Simulation summary

When a K substitutional on Sr in orthorhombic SrCuO$_2$ (sublattice concentration 1/8) is calculated with PBEsol, the D(E) averaged from about 0.4 eV below to about 0.4 eV above E$_F$ is 0.165 states/eV per atom.

We ran revPBE+D3(BJ) on a (11-20)-oriented surface of SrCu$_2$Ga (space group R-3m) (slab thickness = 8.5 Å) (remark: doubtful: it includes the strain energy of another functional's geometry) and found that its surface energy is 1.42 J/m².

We ran LDA on a two-dimensional crystal of cobalt iodide (space group P-3m1) (number of layers: 4) and found that its net magnetic moment μ is 0.33 μB per atom.

We ran PBEsol on a (1 0 0)-oriented surface of platinum dibismuthide (space group I4/mmm) (slab thickness = 6.8 Å) and found that its surface energy is 0.70 J/m².

We ran r2SCAN on a (0 1 0)-oriented surface of lautite (CuAsS) (space group Pnma) (slab thickness = 7.5 Å) (remark: doubtful: it includes the strain energy of another functional's geometry) and found that its surface energy is 0.46 J/m².

In experiments on Au (fcc, Fm-3m), the mean surface energy is 1.4 J/m². When a (1 1 0)-oriented surface of gold (slab thickness = 5.7 Å) is calculated with EAM (force field), the surface energy is 0.66 J/m².

When a (1 1 0)-oriented surface of TiWSi$_4$ (space group F222) (slab thickness = 6.1 Å) is calculated with PBEsol, the surface energy is 2.67 J/m².

We ran GFN1-xTB (tight binding) on GeSi$_3$C$_4$ (space group P3m1) and found that its calculated widest band gap in the vicinity of the Fermi level is 2.631 eV and its calculated highest occupied to lowest unoccupied eigenvalue gap is 2.631 eV.

We ran PBE+D3(BJ) on a two-dimensional crystal of CdI2-type hafnium disulphide (number of layers: 4) and found that its energy of cleavage is 0.42 J/m².

When a (0 1 0)-oriented surface of GaAl$_3$PAs$_3$ (space group Cm) (slab thickness = 10.0 Å) is calculated with SCAN, the VBM depth below vacuum is 5.58 eV.

We ran PBEsol on a (110) slab of YAuPb (≈10 Å thick, Au → Hg substitution at the outermost Au sites) and found that its D(E) averaged from about 0.2 eV below to about 0.2 eV above E$_F$ is 0.667 states/eV per atom.

We ran r2SCAN on an O substitutional on N (next to 1 In and 3 Sc) in ScInN$_2$ (space group Pmn2$_1$) (sublattice concentration 1/16) and found that its length of lattice vector a is 3.515 Å, its b lattice parameter is 6.948 Å, its unit cell dimension c is 4.943 Å, its avg. dopant–NN distance (4 neighbors) is 2.171 Å and its relative variation of the volume per atom is 0.682 %.

When the (11-20) surface of MgZn3O4 (space group R3m) (6.5 Å film) is calculated with PBEsol, the surface energy is 1.13 J/m².

We ran MS2 on a neutral B monovacancy in thorium hexaboride (space group Pm-3m) (28-atom supercell) and found that its D(E) averaged from about 0.4 eV below to about 0.4 eV above E$_F$ is 0.182 states/eV per atom.

We ran r2SCAN on a (1 1 0)-oriented surface of chalcopyrite BeSnAs$_2$ (slab thickness = 7.9 Å) and found that its surface energy is 0.83 J/m².

Experiment gives the (110) surface of GaAs (F-43m) an ionisation energy of 5.49 eV ((110) face, photothreshold). We ran vdW-DF-C09 on a (1 1 0)-oriented surface of gallium(III) arsenide (slab thickness = 8.0 Å) and found that its VBM depth below vacuum is 4.92 eV.

When the (100) surface of Au3In (space group Pmmn) (7.2 Å film) is calculated with PET-OMat-S (machine-learned potential), the surface energy is 0.54 J/m².

As measured, YCo4B (P6/mmm) has a = 5.02 Å (CeCo4B type, 298 K). We ran PBEsol on YCo$_4$B (space group P6/mmm) and found that its length of lattice vector a is 4.925 Å and its unit cell dimension c is 6.749 Å.

When Mg4CdO5 (space group Immm) is calculated with PBE, the frequency of the lowest Γ-point optical mode (negative values denote imaginary frequencies) is 98.71 cm^-1.

We ran WC on a (11-20)-oriented surface of Ca$_2$SeTe (space group R3m) (slab thickness = 9.5 Å) and found that its VBM depth below vacuum is 5.16 eV.

When a neutral P monovacancy (site 2 of 3) in Ga$_4$Al$_2$N$_3$P$_3$ (space group P3m1) (36-atom cell, μ$_i$ = μ$_i$(pure element)) is calculated with PET-OMat-S (machine-learned potential), the E$_f$ is 1.53 eV.

We ran PBE on copper zinc tin sulfide (space group I-4) (remark: doubtful) and found that its calculated widest band gap in the vicinity of the Fermi level is 0.523 eV.

We ran rev-vdW-DF2 on a sheet of PtPdS4 (space group P2/m) (1 layer) and found that its VBM depth below vacuum is 6.53 eV.

When a two-dimensional crystal of Sn$_2$S$_3$Se (space group Cm) (number of layers: 2) is calculated with r2SCAN+D3(BJ) (remark: doubtful), the electron effective mass is 0.38 m₀.

When a two-dimensional crystal of TiSSe is calculated with GFN1-xTB (tight binding) (remark: doubtful: the average over energy may be far from the value at the Fermi level itself, and can even change the other way), the D(E) averaged from about 0.4 eV below to about 0.4 eV above E$_F$ is 0.683 states/eV per atom.

We ran r2SCAN on a (1 1 0)-oriented surface of chalcopyrite magnesium germanium phosphide (slab thickness = 6.1 Å) and found that its electron affinity (EA) is 4.68 eV.

When TiSn$_3$S$_4$TeSe$_3$ (space group R3m) is calculated with LDA, the D(E) averaged from about 0.4 eV below to about 0.4 eV above E$_F$ is 0.323 states/eV per atom and the excess enthalpy over a mechanical mixture of R3m TiSn$_3$S$_4$Te$_4$ and R3m TiSn$_3$S$_4$Se$_4$ is -2.308 meV per atom.

When a Bi substitutional on Ti in a sheet of TiMoTe$_4$ (dopant: Bi, 16.7%) is calculated with LDA, the vacuum work function is 5.13 eV.

We ran PBE0 on a neutral N monovacancy (next to 3 Si) in Ge$_3$Si$_3$N$_8$ (space group R3) (28-atom supercell) and found that its calculated widest band gap in the vicinity of the Fermi level is 2.112 eV, its calculated highest occupied to lowest unoccupied eigenvalue gap is 0.000 eV, its M$_{tot}$ per cell is 1 μB and its maximum site-projected spin moment is 0.100 μB.

We ran LDA on a (10-10)-oriented surface of TaGeC$_2$ (space group P6$_3$mc) (slab thickness = 5.6 Å) and found that its D(E) averaged from about 0.2 eV below to about 0.2 eV above E$_F$ is 0.247 states/eV per atom.

When the (100) surface of ZrTiO4 (space group Pmma) (5.8 Å film) is calculated with HSE06, the electron affinity (EA) is 3.65 eV.

In the lab, Te (hexagonal, P3121) shows a work function of 4.95 eV. We ran PBEsol on a (0001)-oriented surface of trigonal tellurium (space group P3$_1$21) (slab thickness = 10.0 Å) and found that its vacuum work function is 4.46 eV.